Simulation summary

Li₂BaSrP₂ (lithium barium strontium phosphide) (#44)
functional: optB88-vdW
remark: doubtful
mean electron effective mass: 0.43 m_e

Mg₄HgZnO₆ (magnesium mercury zinc oxide) (#12)
functional: GGA-PBEsol
mean electron effective mass: 0.28 m_e

BaAl₂TiO₆ (barium aluminum titanium oxide) (#148)
functional: GGA-PBEsol
mean electron effective mass: 2.27 m_e

LaInSe₂ (lanthanum indium selenide) (#38)
functional: mBEEF
remark: doubtful: the gap is so narrow that the bands may be inverted
mean electron effective mass: 0.63 m_e

GaAl₃As₃Bi (#25)
functional: r²SCAN
mean electron effective mass: 0.10 m_e

Na₂MgZrTe₄ (sodium magnesium zirconium telluride) (#10)
functional: r²SCAN
remark: doubtful
mean electron effective mass: 0.33 m_e

Li₄PbSb₂ (lithium lead antimonide) (#166)
functional: SCAN+rVV10
remark: doubtful: the cell isn't fully relaxed
mean electron effective mass: 0.22 m_e

YNbS₄ (yttrium niobium sulfide) (#13)
functional: optB88-vdW
mean electron effective mass: 1.20 m_e

AlCdPSe (#160)
functional: LDA
mean electron effective mass: 0.12 m_e

Na₂Ni₂PdSe₄ (sodium nickel palladium selenide) (#12)
functional: r²SCAN
mean electron effective mass: 0.48 m_e

AlIn₃P₃Sb (#160)
functional: revTPSS
mean electron effective mass: 0.09 m_e

NaRhS2 (R-3m)
functional: LDA
mean electron effective mass: 0.34 m_e